Computed values

With r2SCAN on HSE06 geometries, we obtain for C incorporated on the O sublattice adjacent to Ti incorporated on the Hf sublattice (CO–TiHf) in HfZrO4 (No. 7) (polar orthorhombic phase, Hf and Zr in alternate (001) planes, charge -1, spin 1/2, on the O site with 2 Hf and 1 Zr at a mean 2.11 Å, about C1 symmetry, nucleus: O with 1 Hf at 2.02 Å, 1 Ti at 2.09 Å and 1 Zr at 2.14 Å, 2.67 Å from the atom with the most spin) (remark: this charge is never the stable one) a quadrupole coupling eQVzz/h of ¹⁷O of 1.56 MHz and a net spin on the atom (in its Voronoi cell) of 0.042 electrons.
Calculations on bond cleavage in SiI2CH3* yielding CH3* and SiI2* on the Sc/Si-terminated (010) facet of ScSi (axes chosen so that c < a < b) with harmonic transition-state theory on RPBE//rev-vdW-DF2 (remark: only an estimate, as no saddle converged; a reactant or product has no intact minimum; further bonds break past the saddle) yield a log10 of the forward rate constant in s⁻¹ (200 °C) of 7.1, a log10 of the forward rate constant in s⁻¹ (300 °C) of 8.1 and a log10 of the forward rate constant in s⁻¹ (400 °C) of 8.8.
With PBEsol, we obtain for Cd on Be's site next to a vacancy of Be in wurtzite BeO (P63mc) (in the lowest form on its migration path) (remark: a rival form or path lies close; not checked against measurements) a lowest principal value of the elastic dipole (positive if it expands the crystal) (charge -2, Fermi level at the valence band top) of 14.8 eV, a middle principal value of the elastic dipole (positive if it expands the crystal) (charge -2, Fermi level at the valence band top) of 30.6 eV and a highest principal value of the elastic dipole (positive if it expands the crystal) (charge -2, Fermi level at the valence band top) of 32.8 eV.
With transition-state theory on HSE06//r2SCAN+rVV10 with r2SCAN+rVV10's prefactor, we obtain for a lone bismuth adatom on monolayer MoTe2 (remark: the same calculation in r2SCAN+rVV10 missed its lab check on barriers; only a scale, as the barrier is under 3 kT) a rate per path of hopping in the easiest direction (25 °C) of 2.2e+11 s⁻¹, a rate per path of hopping in the easiest direction (100 °C) of 2.7e+11 s⁻¹, a rate per path of hopping in the easiest direction (250 °C) of 3.5e+11 s⁻¹ and a rate per path of hopping in the easiest direction (400 °C) of 4e+11 s⁻¹.
Calculations on a C atom (bonded to 2 C, and to 2 Rh of the surface) of intact adsorbed dicobalt hexacarbonyl tert-butylacetylene on bare Rh(111) (coverage 1.01 per nm²) with PBEsol ΔSCF on r2SCAN+rVV10 geometries (remark: not checked against measurements; partly dissociated, with a bond stretched by over 18%; at best metastable, as a reacted form is lower) yield a core-level C 1s binding-energy shift (relative to C bonded to 2 C and 2 Co in gaseous CCTBA, after adding the adsorbate-free surface's work function) of -1.39 eV.
Calculations on an O atom (in C3NiO3; bonded to C) of the adsorbed product of the step Ni(CO)4 → Ni(CO)3* + CO* on bare W(110) surface (θ = 0.88 nm⁻²) with r2SCAN ΔSCF on r2SCAN+rVV10 geometries (remark: not checked against measurements; the product may have lower forms; a charge-transfer final state, so the main line may lie higher) yield a core-level O 1s binding-energy shift (relative to O bonded to C in gaseous Ni(CO)4, after adding the adsorbate-free surface's work function) of -2.72 eV and a final-state (screening) part of the O 1s shift (relative to O bonded to C in gaseous Ni(CO)4, after adding the adsorbate-free surface's work function) of -2.61 eV.
With r2SCAN on r2SCAN+rVV10 geometries, we obtain for an In atom (bonded to 3 N, and to O of the surface) of intact adsorbed In(NMe2)3 on hydroxyl-covered (0001) face of alpha-Al2O3 bearing 15.3 bridged OH groups per square nanometre (θ = 0.73 nm⁻²) a Bader charge of In (ground state) of 1.66 e, a Bader charge of In (with the core hole, counting its charge) of 2.03 e and an adsorbate's gain of Bader electrons with the core hole (which overstates the charge transfer) of 0.17.
With PBEsol, we obtain for the band of the C-H stretch of CH3 bonded to N (the highest in wavenumber of 3 such; 2 modes per cell) at the reacting site after the step N-H* + Hf(NMe2)4 → N-Hf(NMe2)3* + HNMe2 on amorphous Si3N4 with 4.3 NH2/nm² and 4.3 NH/nm² (simulation cell of 1.2 nm²) (remark: such values missed their lab check in r2SCAN+rVV10; one small patch, and a learned potential made the glass; the product may have lower forms) a harmonic wavenumber (intensity-weighted mean) of 2988 cm-1.
With r2SCAN, we obtain for an O atom (bonded to 1 In and 2 Ga; 3.89 Å from the defect) at interstitial H (charge +1; as a hydroxyl; nearest metals In at 2.7 Å, In at 2.7 Å, In at 2.8 Å, Ga at 3.0 Å and Ga at 3.4 Å) in a-InGaO (In:Ga = 1:1) (remark: not checked against measurements; a learned potential made the glass; without the cell's charged background, about 0.2 eV higher per unit of positive charge; with the core hole its sign may differ) an initial-state O 1s binding-energy shift (relative to its element's mean in the defect-free film) of 0.46 eV and an initial-state O 1s binding-energy shift (relative to the same atom without the defect) of 0.06 eV.
Calculations on Be incorporated on the Ga sublattice adjacent to Fe incorporated on the Ga sublattice (BeGa–FeGa) in beta-Ga2O3 (charge -1, spin 5/2, on the Ga site with 4 O at a mean 1.84 Å and the Ga site with 6 O at a mean 2.00 Å, about C1 symmetry, nucleus: O with 2 Ga at 1.84 to 1.94 Å and 1 Fe at 1.94 Å, 1.94 Å from the atom with the most spin) with r2SCAN on HSE06 geometries (remark: in a test radical the isotropic part was over 25% off the all-electron value) yield an isotropic ¹⁷O hyperfine coupling a of -15.1 MHz and an axial ¹⁷O hyperfine coupling b (A∥ = a + 2b) of -2.57 MHz.
With HSE06-D3(BJ)//r2SCAN+rVV10, we obtain for the etch step (*Si)SiH3 + *Si-H → *Si-*Si + SiH4(g) (SiH4 leaving, with a neighbour's H; once the site has reacted with 2 H2) on hydrogen-terminated silicon (110) with one Si-H bond per top-layer atom (in-plane cell area of 1.25 nm²) (remark: its k-points omit Γ, so the gap may be too wide; the saddle covers only part of the step) a theoretical gap of the thin slab with its surface states (at the transition state) of 1.28 eV.
Calculations on oxygen vacancy with 2 incorporated hydrogen atoms near the interface of monoclinic HfO2(001) on amorphous SiO2 (0.7 Å from interface 1, on the monoclinic HfO2 side) with HSE06 (remark: one site in one model; the passivant doesn't stay bonded at the defect; a nearby site is lower; a lower state of another sort isn't counted; its depth differs with its charge; this method missed its lab check) yield a transition level above valence band of monoclinic HfO2 (+4/+2) of 2.35 eV.